Computed values

crystal  symmetry  case  theory  remark  result
M'-yttrium tantalate  P2/c  neutral Y on the Ta site, 24 atoms/cell  PW91  -  net magnetic moment of the simulation cell (spin only) 2 Bohr magnetons; largest single-site spin moment (m_max) 0.474 Bohr magnetons
Ba3Zr2O7  I4/mmm  neutral Zr vacancy, 24-atom cell  PBE  -  net magnetic moment of the simulation cell (spin only) 4 Bohr magnetons; largest single-site spin moment (m_max) 0.742 Bohr magnetons
stishovite (silica)  -  Nb incorporated on the Si sublattice, site fraction 1/8  PBEsol  -  net magnetic moment of the simulation cell (spin only) 1 Bohr magnetons; largest single-site spin moment (m_max) 0.730 Bohr magnetons
pyrite FeS2  Pa-3  neutral Fe vacancy, 24-atom cell  RPBE  -  net magnetic moment of the simulation cell (spin only) 1.988 Bohr magnetons; largest single-site spin moment (m_max) 0.302 Bohr magnetons
aluminum antimonide  P3m1  neutral Al on the Sb site, (0001)-oriented, in-plane biaxial strain of +1%, supercell size 36 atoms  PBE  doubtful: the moment doesn't fit the electron count, so bands are partly filled on this k-mesh  net magnetic moment of the simulation cell (spin only) 0.728 Bohr magnetons; largest single-site spin moment (m_max) 0.046 Bohr magnetons
α-silicon nitride  -  neutral vacancy on the N sublattice (site 3 of 4), 28 atoms/cell  PBE  doubtful: the moment doesn't fit the electron count, so bands are partly filled on this k-mesh  net magnetic moment of the simulation cell (spin only) 0.500 Bohr magnetons; largest single-site spin moment (m_max) 0.091 Bohr magnetons
Ta2O5  Pmmn  N substituting for O (site 2 of 3), 10% N  r2SCAN+rVV10  -  net magnetic moment of the simulation cell (spin only) 1 Bohr magnetons; largest single-site spin moment (m_max) 0.662 Bohr magnetons
MgCdGa4O8  F-43m  neutral Cd on the Ga site, 28 atoms/cell  PBE  doubtful: the moment doesn't fit the electron count, so bands are partly filled on this k-mesh  net magnetic moment of the simulation cell (spin only) 0.619 Bohr magnetons; largest single-site spin moment (m_max) 0.117 Bohr magnetons
K2TaNbO6  Fm-3m  neutral vacancy on the O sublattice, 30 atoms/cell  PBE  doubtful: the moment doesn't fit the electron count, so bands are partly filled on this k-mesh  net magnetic moment of the simulation cell (spin only) 1.051 Bohr magnetons; largest single-site spin moment (m_max) 0.278 Bohr magnetons
KFeSe2  C2/c  neutral Fe vacancy, 32-atom cell  PBE  -  net magnetic moment of the simulation cell (spin only) 2 Bohr magnetons; largest single-site spin moment (m_max) 3.011 Bohr magnetons
Ga2AlN3  P3m1  neutral N interstitial, 36 atoms/cell  PBE  -  net magnetic moment of the simulation cell (spin only) 1 Bohr magnetons; largest single-site spin moment (m_max) 0.407 Bohr magnetons
LaY3O6  P3m1  neutral vacancy on the Y sublattice (site 2 of 3), 30 atoms/cell  r2SCAN+rVV10  -  net magnetic moment of the simulation cell (spin only) 3 Bohr magnetons; largest single-site spin moment (m_max) 0.521 Bohr magnetons
MgV2O6  C2/m  neutral O vacancy (3-fold site), 27-atom cell  PBE  -  net magnetic moment of the simulation cell (spin only) 2 Bohr magnetons
GaAl3O6  R3  Pb substituting for Ga, 1 in 4  LDA  -  net magnetic moment of the simulation cell (spin only) 0.992 Bohr magnetons; largest single-site spin moment (m_max) 0.460 Bohr magnetons
InGa3AlAs5  Cm  Fe incorporated on the Ga sublattice (site 2 of 3), site fraction 1/9  PBE  doubtful: the moment doesn't fit the electron count, so bands are partly filled on this k-mesh  net magnetic moment of the simulation cell (spin only) 3.863 Bohr magnetons; largest single-site spin moment (m_max) 3.062 Bohr magnetons
AlH3  Fd-3m  neutral H vacancy, 64-atom cell  HSE06@PBE  doubtful  net magnetic moment of the simulation cell (spin only) 1 Bohr magnetons
aluminum monoxycarbide  P-6m2  P incorporated on the C sublattice, site fraction 1/8  PBEsol+D3(BJ)  -  net magnetic moment of the simulation cell (spin only) 0.950 Bohr magnetons; largest single-site spin moment (m_max) 0.029 Bohr magnetons
potassium niobate  Pm  neutral vacancy on the O sublattice (6-fold site), 30 atoms/cell  PBE  doubtful  net magnetic moment of the simulation cell (spin only) 0.100 Bohr magnetons
Hf3ZrO8  Amm2  Sc incorporated on the Hf sublattice (site 1 of 2), site fraction 1/6  PBE  doubtful: the moment doesn't fit the electron count, so bands are partly filled on this k-mesh  net magnetic moment of the simulation cell (spin only) 0.878 Bohr magnetons; largest single-site spin moment (m_max) 0.081 Bohr magnetons
Ba2SnTiO6  Fm-3m  Bi incorporated on the Ti sublattice, site fraction 1/4  PBE  doubtful  net magnetic moment of the simulation cell (spin only) 0.926 Bohr magnetons; largest single-site spin moment (m_max) 0.374 Bohr magnetons
sodium bismuth titanate  R3  neutral Na on the Ti site (6-fold site), 30 atoms/cell  r²SCAN  -  net magnetic moment of the simulation cell (spin only) 0.999 Bohr magnetons; largest single-site spin moment (m_max) 0.309 Bohr magnetons
2H-indium monoselenide  P63/mmc  Ge incorporated on the In sublattice, 1-in-16 doping, with -4.5% equibiaxial strain parallel to (0001)  HSE03  doubtful  net magnetic moment of the simulation cell (spin only) 0.500 Bohr magnetons; largest single-site spin moment (m_max) 0.064 Bohr magnetons
tin carbide  P63mc  B incorporated on the C sublattice (site 2 of 3), site fraction 1/24  PBEsol  doubtful  net magnetic moment of the simulation cell (spin only) 0.333 Bohr magnetons; largest single-site spin moment (m_max) 0.054 Bohr magnetons
BiSbS3  Cm  Pb incorporated on the Bi sublattice (3-fold site), site fraction 1/6  LDA  doubtful  net magnetic moment of the simulation cell (spin only) 0.028 Bohr magnetons; largest single-site spin moment (m_max) 0.004 Bohr magnetons
Mg2CdZnO4  Pm  Fe incorporated on the Zn sublattice, at a (001) biaxial strain of -1% (ordered structure's axes), site fraction 1/4  r²SCAN  doubtful: the moment doesn't fit the electron count, so bands are partly filled on this k-mesh  net magnetic moment of the simulation cell (spin only) 4.303 Bohr magnetons; largest single-site spin moment (m_max) 3.770 Bohr magnetons
Sc2InGaO6  R3  Zn incorporated on the Ga sublattice, site fraction 1/4  LDA  -  net magnetic moment of the simulation cell (spin only) 1 Bohr magnetons; largest single-site spin moment (m_max) 0.116 Bohr magnetons
HfSSe  P-3m1  neutral vacancy on the Se sublattice, 24 atoms/cell  PBE+D3(BJ)  doubtful: the moment doesn't fit the electron count, so bands are partly filled on this k-mesh  net magnetic moment of the simulation cell (spin only) 1.451 Bohr magnetons; largest single-site spin moment (m_max) 0.218 Bohr magnetons
In3AlO6  R3  W incorporated on the In sublattice (site 1 of 3), site fraction 1/12  PW91  doubtful: the moment doesn't fit the electron count, so bands are partly filled on this k-mesh  net magnetic moment of the simulation cell (spin only) 2.482 Bohr magnetons; largest single-site spin moment (m_max) 1.684 Bohr magnetons
Ga2ScInO6  R3  neutral vacancy on the In sublattice, 40 atoms/cell  r²SCAN  -  net magnetic moment of the simulation cell (spin only) 3 Bohr magnetons; largest single-site spin moment (m_max) 0.509 Bohr magnetons
Na3Li3Cl4I2  P2/m  neutral vacancy on the Cl sublattice (site 1 of 2), 24 atoms/cell  PBEsol  -  net magnetic moment of the simulation cell (spin only) 0.999 Bohr magnetons; largest single-site spin moment (m_max) 0.024 Bohr magnetons
rock salt magnesium selenide  -  As incorporated on the Se sublattice, site fraction 1/27  LAK  -  net magnetic moment of the simulation cell (spin only) 1 Bohr magnetons; largest single-site spin moment (m_max) 0.269 Bohr magnetons
GeSb2Se2Te2  -  Bi incorporated on the Te sublattice (3-fold site) in a sheet, site fraction 1/8  PBE  doubtful: the moment doesn't fit the electron count, so bands are partly filled on this k-mesh  net magnetic moment of the simulation cell (spin only) 0.788 Bohr magnetons; largest single-site spin moment (m_max) 0.061 Bohr magnetons